zinc-blende cadmium sulfide [F4̄3m, no. 216], copper dopant on a cadmium site
functional: HSE06
dNN(Cu–S) at q = 0: 2.33 angstrom
Cu displacement from the ideal lattice site, charge state 0: 0.05 angstrom
dNN(Cu–S) at q = -1: 2.36 angstrom
Cu displacement from the ideal lattice site, charge state -1: 0.01 angstrom

Cu_Hf point defect in suspended monolayer 1T-HfS₂
functional: HSE06
remark: r2SCAN+rVV10 and HSE06 give different structures; such sites, shapes and spins missed their lab check
minimum Cu–S distance for defect charge -2: 2.43 angstrom
Cu Bader charge, charge state -2: 0.81 e

rhombohedral molybdenum disulfide, copper dopant on a molybdenum site
functional: DD-RSH-CAM
dNN(Cu–S) at q = 0: 2.33 angstrom
Cu displacement from the ideal lattice site, charge state 0: 0.38 angstrom
dNN(Cu–S) at q = -1: 2.33 angstrom
Cu displacement from the ideal lattice site, charge state -1: 0.37 angstrom
dNN(Cu–S) at q = -2: 2.32 angstrom
Cu displacement from the ideal lattice site, charge state -2: 0.43 angstrom